Measurements on Cr5B3 (I4/mcm) find a work function of 2.72 eV (extrapolated to 0 K from linear high-temperature dependence).
Q: What does r2SCAN give for the (110) surface of Cr5B3 [I4/mcm] (ending in B over Cr4B2)?
A: The work function φ is 5.03 eV.